{"compound": "bismuth gold tantalum oxide (Bi12AuTa3O28)", "space_group": "P1, No. 1", "system": "(1 1 0) surface", "method": "DFT (r2SCAN)", "remark": "perhaps lowered by a distortion", "surface energy [J/m²]": 0.6}
{"compound": "copper gallium tin sulfide (CuGaSnS4)", "space_group": "I-4, No. 82", "method": "hybrid DFT (HSE06)", "volume per atom [A^3/atom]": 22}
{"compound": "sodium ruthenium hydride (Na4RuH6)", "space_group": "P4/mnc, No. 128", "method": "r2SCAN+rVV10, for its lowest face", "specific surface energy [J/m²]": 0.56, "surface ionization energy [eV]": 2.70}
{"compound": "TaPd6Al", "space_group": "P63/mmc", "system": "(10-11) surface", "method": "DFT (r2SCAN)", "surface energy [J/m²]": 2.0}
{"compound": "strontium tin fluoride (SrSnF6)", "space_group": "R-3, No. 148", "method": "DFT (r2SCAN)", "hole self-trapping energy [eV]": 1.92, "hole polaron level depth (ε_pol − E_VBM) [eV]": 4.55}
{"compound": "Nb2B2Sb", "space_group": "Pmmn", "method": "a learned potential, on a structure that the potential relaxed and DFT didn't", "volume of the MLFF-optimized structure without DFT optimization [A^3/atom]": 14.18, "MLIP formation energy (MLIP-relaxed structure, no DFT relaxation) [eV atom⁻¹]": -0.568, "ML-potential decomposition energy (negative if stable, structure relaxed by the potential and not by DFT) [meV/atom]": 133}
{"compound": "Mg6AgGa3", "space_group": "P21/m", "method": "DFT (r2SCAN)", "E_form [eV atom⁻¹]": -0.1}
{"compound": "Pt2B", "space_group": "R3m", "method": "DFT (r2SCAN)", "net spin moment [Bohr magnetons per atom]": 0.0}